{"formula": "YMnO3", "sg": "P2_1/m", "xc": "r2SCAN+U", "elastic tensor component C44 [GPa]": 80.9, "elastic tensor component C55 [GPa]": 53.7, "elastic tensor component C66 [GPa]": 110, "elastic tensor component C15 [GPa]": 47.5, "elastic tensor component C25 [GPa]": 25.2, "elastic tensor component C35 [GPa]": 31.7}
{"formula": "Ti3Pd2Cu", "sg": "Cmmm", "xc": "r²SCAN", "elastic tensor component C44 [GPa]": 80.0, "elastic tensor component C55 [GPa]": 82.6, "elastic tensor component C66 [GPa]": 83.4}
{"formula": "BaF4", "sg": "P2_1/m", "xc": "r²SCAN", "elastic tensor component C11 [GPa]": 114, "elastic tensor component C12 [GPa]": 45.9, "elastic tensor component C13 [GPa]": 66.0, "elastic tensor component C22 [GPa]": 93.5, "elastic tensor component C23 [GPa]": 34.7, "elastic tensor component C33 [GPa]": 101}
{"formula": "BaSr2CaS4", "sg": "P2/m", "xc": "r2SCAN+rVV10", "elastic tensor component C44 [GPa]": 43.1, "elastic tensor component C55 [GPa]": 43.2, "elastic tensor component C66 [GPa]": 33.4, "elastic tensor component C15 [GPa]": -12.1, "elastic tensor component C25 [GPa]": 12.2, "elastic tensor component C35 [GPa]": -0.1}
{"formula": "C4H12N14O2", "sg": "P2_1/c", "xc": "r2SCAN+rVV10", "elastic tensor component C44 [GPa]": 14.9, "elastic tensor component C55 [GPa]": 3.9, "elastic tensor component C66 [GPa]": 3.4, "elastic tensor component C15 [GPa]": -0.4, "elastic tensor component C25 [GPa]": 2.2, "elastic tensor component C35 [GPa]": 3.0}
{"formula": "double perovskite Sr2InTaO6", "xc": "r²SCAN", "elastic tensor component C44 [GPa]": 88.4, "elastic tensor component C55 [GPa]": 82.6, "elastic tensor component C66 [GPa]": 78.5, "elastic tensor component C15 [GPa]": -1.1, "elastic tensor component C25 [GPa]": 2.8, "elastic tensor component C35 [GPa]": -3.4}
{"formula": "La2Pt2Ge", "sg": "Immm", "xc": "r²SCAN", "elastic tensor component C44 [GPa]": 23.2, "elastic tensor component C55 [GPa]": 22.8, "elastic tensor component C66 [GPa]": 33.2}
{"formula": "Ba2CaCuMn2F14", "sg": "C2/c", "xc": "r2SCAN+U", "elastic tensor component C11 [GPa]": 90.1, "elastic tensor component C12 [GPa]": 45.9, "elastic tensor component C13 [GPa]": 32.6, "elastic tensor component C22 [GPa]": 97.3, "elastic tensor component C23 [GPa]": 40.8, "elastic tensor component C33 [GPa]": 111}
{"formula": "CaLa2RuC4", "sg": "C2/m", "xc": "r²SCAN", "elastic tensor component C11 [GPa]": 252, "elastic tensor component C12 [GPa]": 23.7, "elastic tensor component C13 [GPa]": 61.7, "elastic tensor component C22 [GPa]": 129, "elastic tensor component C23 [GPa]": 73.6, "elastic tensor component C33 [GPa]": 126}
{"formula": "InGaSn", "sg": "I4mm", "xc": "r²SCAN", "remark": "elastically unstable", "elastic tensor component C11 [GPa]": 54.7, "elastic tensor component C12 [GPa]": 49.8, "elastic tensor component C13 [GPa]": 37.3, "elastic tensor component C33 [GPa]": 62.5, "elastic tensor component C44 [GPa]": 6.0, "elastic tensor component C66 [GPa]": -0.6}
{"formula": "Sr6ON2F3", "sg": "C2/m", "xc": "r²SCAN", "elastic tensor component C11 [GPa]": 127, "elastic tensor component C12 [GPa]": 36.2, "elastic tensor component C13 [GPa]": 31.9, "elastic tensor component C22 [GPa]": 95.8, "elastic tensor component C23 [GPa]": 23.2, "elastic tensor component C33 [GPa]": 119}
{"formula": "K2AuAs", "sg": "Cmcm", "xc": "r2SCAN+rVV10", "elastic tensor component C44 [GPa]": 22.1, "elastic tensor component C55 [GPa]": 7.4, "elastic tensor component C66 [GPa]": 7.2}
{"formula": "In3Ga2Bi2", "sg": "C2/m", "xc": "r2SCAN+rVV10", "elastic tensor component C11 [GPa]": 66.7, "elastic tensor component C12 [GPa]": 36.9, "elastic tensor component C13 [GPa]": 34.4, "elastic tensor component C22 [GPa]": 47.8, "elastic tensor component C23 [GPa]": 31.6, "elastic tensor component C33 [GPa]": 51.0}
{"formula": "In7IrVO8", "sg": "F-43m", "xc": "r²SCAN", "elastic tensor component C11 [GPa]": 234, "elastic tensor component C12 [GPa]": 80.3, "elastic tensor component C44 [GPa]": 36.2}
{"formula": "La2Ni3AuGe4", "sg": "P-4m2", "xc": "r²SCAN", "elastic tensor component C11 [GPa]": 197, "elastic tensor component C12 [GPa]": 57.0, "elastic tensor component C13 [GPa]": 92.9, "elastic tensor component C33 [GPa]": 185, "elastic tensor component C44 [GPa]": 67.9, "elastic tensor component C66 [GPa]": 37.7}
{"formula": "La2O2(CN2)", "sg": "P63/mmc", "xc": "r²SCAN", "elastic tensor component C11 [GPa]": 159, "elastic tensor component C12 [GPa]": 75.2, "elastic tensor component C13 [GPa]": 75.3, "elastic tensor component C33 [GPa]": 176, "elastic tensor component C44 [GPa]": 3.8}
{"formula": "monoclinic WO2", "sg": "P2_1/c", "xc": "r2SCAN+U", "elastic tensor component C44 [GPa]": 298, "elastic tensor component C55 [GPa]": 99.5, "elastic tensor component C66 [GPa]": 102, "elastic tensor component C15 [GPa]": -17.7, "elastic tensor component C25 [GPa]": -3.4, "elastic tensor component C35 [GPa]": -2.0}
{"formula": "Mn12O7F17", "sg": "P1", "xc": "r2SCAN+U", "elastic tensor component C45 [GPa]": -9.5, "elastic tensor component C46 [GPa]": -3.0, "elastic tensor component C56 [GPa]": 1.6}
{"formula": "NiS2F2", "sg": "P-1", "xc": "r2SCAN+rVV10", "elastic tensor component C44 [GPa]": 24.0, "elastic tensor component C55 [GPa]": 25.3, "elastic tensor component C66 [GPa]": 7.5, "elastic tensor component C14 [GPa]": 0.4, "elastic tensor component C15 [GPa]": 0.3, "elastic tensor component C16 [GPa]": 0.3}
{"formula": "Zr2Al3", "sg": "P4/m", "xc": "r²SCAN", "elastic tensor component C11 [GPa]": 197, "elastic tensor component C12 [GPa]": 59.0, "elastic tensor component C13 [GPa]": 69.4, "elastic tensor component C33 [GPa]": 170, "elastic tensor component C44 [GPa]": 105, "elastic tensor component C66 [GPa]": 63.3}
{"formula": "Nb2Ga3", "sg": "Fdd2", "xc": "r²SCAN", "elastic tensor component C44 [GPa]": 79.6, "elastic tensor component C55 [GPa]": 87.3, "elastic tensor component C66 [GPa]": 79.5}
{"formula": "Mg6Ni", "sg": "P-1", "xc": "r²SCAN", "elastic tensor component C11 [GPa]": 90.8, "elastic tensor component C12 [GPa]": 18.7, "elastic tensor component C13 [GPa]": 29.0, "elastic tensor component C22 [GPa]": 94.4, "elastic tensor component C23 [GPa]": 23.5, "elastic tensor component C33 [GPa]": 91.6}
{"formula": "Fe3CrV4O16", "sg": "C2", "xc": "r2SCAN+U", "elastic tensor component C44 [GPa]": 41.3, "elastic tensor component C55 [GPa]": 42.4, "elastic tensor component C66 [GPa]": 83.7, "elastic tensor component C15 [GPa]": -12.2, "elastic tensor component C25 [GPa]": -9.7, "elastic tensor component C35 [GPa]": -13.8}
{"formula": "Sr2PtAuAl4", "sg": "Amm2", "xc": "r²SCAN", "elastic tensor component C44 [GPa]": 26.6, "elastic tensor component C55 [GPa]": 30.6, "elastic tensor component C66 [GPa]": 63.7}
{"formula": "K2Be3SiAs4", "sg": "C222", "xc": "r²SCAN", "elastic tensor component C44 [GPa]": 17.0, "elastic tensor component C55 [GPa]": 55.8, "elastic tensor component C66 [GPa]": 17.4}
{"formula": "CoPdTe4", "sg": "P2/m", "xc": "r2SCAN+rVV10", "elastic tensor component C46 [GPa]": -9.3}
{"formula": "AgGaGeS4", "sg": "P1", "xc": "r²SCAN", "elastic tensor component C24 [GPa]": 1.2, "elastic tensor component C25 [GPa]": 1.0, "elastic tensor component C26 [GPa]": -5.8, "elastic tensor component C34 [GPa]": -2.2, "elastic tensor component C35 [GPa]": 0.2, "elastic tensor component C36 [GPa]": 0.4}
{"formula": "Ca3Cu2Au4", "sg": "C2/m", "xc": "r²SCAN", "elastic tensor component C44 [GPa]": 18.2, "elastic tensor component C55 [GPa]": 25.8, "elastic tensor component C66 [GPa]": 26.5, "elastic tensor component C15 [GPa]": -5.2, "elastic tensor component C25 [GPa]": -16.3, "elastic tensor component C35 [GPa]": -10.8}
{"formula": "Rh4InSb3", "sg": "Pm", "xc": "r²SCAN", "elastic tensor component C46 [GPa]": -1.3}
{"formula": "Sr7NbSi2N9", "sg": "P21/m", "xc": "r²SCAN", "elastic tensor component C11 [GPa]": 157, "elastic tensor component C12 [GPa]": 53.3, "elastic tensor component C13 [GPa]": 76.1, "elastic tensor component C22 [GPa]": 177, "elastic tensor component C23 [GPa]": 39.9, "elastic tensor component C33 [GPa]": 169}
{"formula": "La2Pd4GeP3", "sg": "P4mm", "xc": "r²SCAN", "elastic tensor component C11 [GPa]": 194, "elastic tensor component C12 [GPa]": 77.0, "elastic tensor component C13 [GPa]": 101, "elastic tensor component C33 [GPa]": 196, "elastic tensor component C44 [GPa]": 69.7, "elastic tensor component C66 [GPa]": 42.5}
{"formula": "Ti4VGe3", "sg": "I4/mcm", "xc": "r²SCAN", "elastic tensor component C11 [GPa]": 295, "elastic tensor component C12 [GPa]": 100, "elastic tensor component C13 [GPa]": 65.6, "elastic tensor component C33 [GPa]": 260, "elastic tensor component C44 [GPa]": 62.6, "elastic tensor component C66 [GPa]": 120}